We ran transition-state theory with Eckart tunneling on CCSD(T)//ωB97X-D3(BJ) on the metathesis reaction SiF$_{4}$ + Al(CH$_{3}$)$_{2}$Cl → SiClF$_{3}$ + Al(CH$_{3}$)$_{2}$F in the gas phase (remark: not checked against measurements) and found that its log10 of the rate constant in cm³ molecule⁻¹ s⁻¹ (100 °C, high-pressure limit) is -19.7, its log10 of the rate constant in cm³ molecule⁻¹ s⁻¹ (200 °C, high-pressure limit) is -18.6, its log10 of the rate constant in cm³ molecule⁻¹ s⁻¹ (300 °C, high-pressure limit) is -17.9 and its log10 of the rate constant in cm³ molecule⁻¹ s⁻¹ (400 °C, high-pressure limit) is -17.4.
We ran r²SCAN+rVV10 on the band of the Si-Si stretch of SiH2 bonded to C and Si (mixed with the motion of the slab's own bonds; one mode per cell) at the reacting site after the step SiH3CH3(g) → SiH2CH3* + H* (at an adatom and the nearest rest atom (bare Si and bare Si)) on clean Si(111)-2×2 with adatoms (1.5 nm² cell) (remark: the product may have lower forms) and found that its harmonic wavenumber is 449 cm-1 and its harmonic wavenumber with D in place of H is 439 cm-1.
When randomly placed Co atoms on Al sites in AlCo (Pm-3m, no. 221) (6.1 per 100 lattice sites, or 12% of the Al sites, begun with parallel moments) is calculated with DFT-PBEsol, the typical distance from Al to the nearest Al is 2.81 Å, the typical distance from Al to the nearest Co is 2.42 Å and the typical distance from Co to the nearest Co is 2.45 Å.
We ran PBE0-D3(BJ) on gaseous PH2(OMe) and found that its dipole moment is 1.84 D, its HOMO energy is -7.52 eV, its theoretical HOMO-LUMO gap is 7.14 eV, its zero-point energy is 157.4 kJ/mol, its standard entropy at 298 K is 283 J/(mol K) and its harmonic wavenumber of the strongest infrared band is 2310 cm-1.
We ran DFT-r2SCAN on the $\mathrm{N_{Ge}}$–$\mathrm{F_{i}}$ complex in diamond-cubic Ge (at the measured lattice, charge 0) (remark: such values missed their lab check; one k-point can split like atoms by about 0.3 eV) and found that its initial-state Ge 2p binding-energy shift from the perfect crystal (one atom 4.0 Å from the defect's centre) is -0.21 eV, its initial-state Ge 2p binding-energy shift from the perfect crystal (one atom 4.1 Å from the defect's centre, the 3rd highest in value of 3 sorts there) is -0.20 eV, its initial-state Ge 2p binding-energy shift from the perfect crystal (one atom 4.1 Å from the defect's centre, the 2nd highest in value of 3 sorts there) is -0.14 eV, its initial-state Ge 2p binding-energy shift from the perfect crystal (one atom 4.1 Å from the defect's centre, the highest in value of 3 sorts there) is -0.05 eV, its initial-state Ge 2p binding-energy shift from the perfect crystal (mean over 2 atoms 4.2 Å from the defect's centre) is -0.20 eV and its initial-state Ge 2p binding-energy shift from the perfect crystal (one atom 4.5 Å from the defect's centre) is 0.02 eV.
When the $\mathrm{C_{Se}}$ defect in 2H-Se$_{2}$W is calculated with r²SCAN+rVV10, the unpaired electrons (charge 0) is 0.0, the unpaired electrons (charge -1) is 1 and the local moment on the C atom (charge -1, in its PAW sphere) is 0.23 μB.
When the gas-phase dissociation GaHMe⁺ → GaH + CH3⁺ is calculated with ωB97M-V//ωB97X-D3(BJ) (remark: not checked against measurements), the dissociation energy at 0 K is 4.78 eV.
When ZrCp(NMe2)3 adsorbed on hydroxylated hexagonal La2O3(0001), with 10.0 OH per nm² (coverage 0.83 per nm², intact) is calculated with r²SCAN+rVV10 (remark: not checked against measurements; one of several forms of this termination; the surface is metastable, as it has a lower form), the adsorption energy (negative if bound) is -1.33 eV.
When a free pair of neutral helium and technetium atoms (lowest electronic state found, classical scattering by the repulsive part of the potential, by centre-of-mass energy) is calculated with scalar-relativistic CCSD(T) (remark: not checked against measurements), the momentum-transfer cross section (at 100 eV) is 1.56 Å², the momentum-transfer cross section (at 300 eV) is 0.802 Å², the momentum-transfer cross section (at 1000 eV) is 0.328 Å² and the momentum-transfer cross section (at 3000 eV) is 0.115 Å².
We ran HSE06 on r²SCAN geometries on a Ga atom (bonded to 4 O; 2.46 Å from the defect) at an O vacancy holding two H (charge +2; as one H on metal and a hydroxyl; the missing O was bonded to 2 In, 1 Ga and 1 Zn; nearest metals Ga at 1.9 Å, Zn at 2.1 Å, In at 2.3 Å, In at 2.5 Å and Zn at 3.3 Å) in amorphous InGaZnO4 (cooled at 3 K/ps) (remark: such values missed their lab check; a learned potential made the glass) and found that its quadrupole coupling C_Q of ⁷¹Ga is 19.9 MHz.
When Si solute at a Σ17 [001](410) symmetric tilt GB in fcc Cu (one solute atom per 0.79 nm²) is calculated with DFT-PBEsol (remark: only its sign in r2SCAN was checked against measurements), the Rice-Wang change in the work of separation per solute atom (negative if embrittling) (solute left where the cleavage finds it) is 0.05 eV.
We ran DFT-r2SCAN on a free-standing 0.46 nm thick (112) film of Al$_{3}$Ti (I4/mmm, no. 139) (D022 structure, 2 atomic layers, 300 K, current along [1-10]) (remark: not checked against measurements; magnetic here, unlike the bulk, perhaps spuriously; functionals differ widely on its moments) and found that its ballistic conductance per width (Fermi level shifted by -0.2 eV) is 1.67 G₀/nm, its ballistic conductance per width (Fermi level shifted by -0.1 eV) is 1.65 G₀/nm, its ballistic conductance per width (Fermi level shifted by +0.1 eV) is 2.13 G₀/nm and its ballistic conductance per width (Fermi level shifted by +0.2 eV) is 2.23 G₀/nm.
When polar orthorhombic Hf$_{0.5}$Zr$_{0.5}$O$_{2}$ (space group Pca2_1) with 12.5% of the cations replaced by Y and 12.5% by Nb (stress-free, one quasi-random Hf12Zr12Y4Nb4O64 cell) is calculated with DFT-PBEsol (remark: not checked against measurements), the lattice constant a is 5.256 Å, the lattice constant b is 5.052 Å and the lattice constant c is 5.078 Å.
When the $\mathrm{Ta_{C}}$ defect in 4H-CSi (on the 2a site with 4 Si neighbours at a mean 1.89 Å) is calculated with DD-RSH-CAM, the distance from the Ta atom to its nearest neighbour, C (charge +3) is 2.09 Å, the displacement of the Ta atom from the lattice site (charge +3) is 1.39 Å, the distance from the Ta atom to its nearest neighbour, C (charge +2) is 2.29 Å, the displacement of the Ta atom from the lattice site (charge +2) is 0.95 Å, the distance from the Ta atom to its nearest neighbour, Si (charge +1) is 2.29 Å and the displacement of the Ta atom from the lattice site (charge +1) is 0.96 Å.
When the $\mathrm{P_{Al}}$ defect in alpha-Al$_{2}$O$_{3}$ (charge -4, atom: O with 3 Al at 1.76 to 2.02 Å, 1 P at 1.81 Å and 1 O at 2.22 Å, 1.8 Å from the defect) is calculated with HSE06 ΔSCF on r²SCAN geometries (remark: such values missed their lab check), the core-level O 1s binding-energy shift (relative to the perfect crystal) is -2.38 eV.
We ran DFT-r2SCAN on Ta on Ga's site in zinc-blende GaAs (F-43m) (neutral, 2 unpaired electrons) and found that its displacement of Ta from the lattice site is 0.00 Å.